First-principles data

crystal, symmetry, case, functional, remark, result
Pt3 cluster adsorbed on clean MgO(100), -, unreacted adsorbed state, GGA-PBEsol, the same calculation in r2SCAN+rVV10 missed its lab check, energy of the heaped or upright form less the flat-lying form -0.88 eV
"InGaZnO4 (amorphous, low density, 5.53 g/cm³)", -, "In atom (neighbours O at 2.03, 2.14, 2.14 and 2.27 Å; H at 1.87 Å; nearest metal Zn at 3.19 Å; 1.87 Å from the defect) at an O vacancy holding one H (charge 0; as H on metal; the missing O was bonded to 2 In and 1 Zn; nearest metals Zn at 1.9 Å, In at 2.2 Å, In at 2.2 Å, In at 3.2 Å and Zn at 3.2 Å)", r²SCAN, a learned potential made the glass; it may ionize in a larger cell; this form is never the stable one in HSE06, spin-up minus spin-down s-electron count in the atomic PAW sphere 0.005 electrons; n_p↑ − n_p↓ within the atomic PAW sphere 0.009 electrons; d-orbital spin population in the atom's PAW sphere 0.002 electrons
gas-phase dissociative ionization e⁻ + MoO2(acac) → MoO2⁺ + acac + 2 e⁻, -, acac: acetylacetonato, ωB97M-V//ωB97X-D3(BJ), not checked against measurements, 0 K thermochemical threshold energy 13.85 eV
inward diffusion of O at the Ru(0001) surface, -, "1.7 O atoms/nm², from its most stable site on the surface to that up to 2.15 Å deep", rev-vdW-DF2 + harmonic transition-state theory, -, lg(k/s⁻¹) at 200 °C -30.4; lg(k/s⁻¹) at 300 °C -22.8; lg(k/s⁻¹) at 400 °C -17.5
amorphous In-Ga-Zn-O (In:Ga:Zn = 5:1:3), -, "O atom (bonded to 4 In; to 3 In without the defect; 3.79 Å from the defect) at an O vacancy holding one H (charge -1; as H on metal; the missing O was bonded to 3 In and 1 Zn; nearest metals In at 1.7 Å, Zn at 2.1 Å, In at 2.5 Å, In at 2.6 Å and In at 3.4 Å)", r²SCAN, "such values missed their lab check; a learned potential made the glass; it may ionize in a larger cell; metals trap two of the electrons, and in HSE06 such forms are almost never as stable as charge +1", ¹⁷O quadrupolar coupling constant C_Q 2.21 MHz; EFG asymmetry parameter η 0.80
"amorphous Si3N4, surface groups: 4.3 NH2/nm² + 4.3 NH/nm²", -, "reaction [C4H10O3Si]H* + MoO2Cl2 → [C4H10O3Si]MoO2Cl* + HCl at a full inhibitor layer of butyltrihydroxysilane (bound by Si(nBu)(OH)3 + NH2* → SiC4H11O3* + NH3; 3.4 per nm²), less one molecule per cell,, at a gas pressure of 10 Pa, in a 1.16 nm² simulation cell", transition-state theory on optB88-vdW//r2SCAN+rVV10, not checked against measurements; its edge-sharing tetrahedra may be unusually reactive; one patch of a glass that a learned potential made; the reference layer relaxed to a lower form; the slab has a lower form; with estimated vibrations, "common logarithm of the net per-site reaction rate in s⁻¹ at 250 °C, competition from other reactions ignored 1.5; common logarithm of the net per-site reaction rate in s⁻¹ at 400 °C, competition from other reactions ignored 1.0; common logarithm of the net per-site reaction rate in s⁻¹ at 550 °C, competition from other reactions ignored 0.6"
Pt on Mo's site beside an adatom of H in free-standing monolayer 2H-MoS2, -, -, HSE06, not checked against measurements, "pair binding energy (neutral pair from neutral constituents, positive means attraction) 2.25 eV"
monoclinic HfO2, P21/c, "vacancy of Hf, charge -3, spin 1/2, about C1 symmetry, nucleus: Hf with 7 O at 1.91 to 2.30 Å, 2.09 Å from the atom with the most spin", HSE06, this charge is never the stable one, Voronoi atomic spin population ρ -0.012 electrons; site-projected net spin of s character (PAW sphere) -0.001 electrons; d-orbital spin population in the atom's PAW sphere -0.012 electrons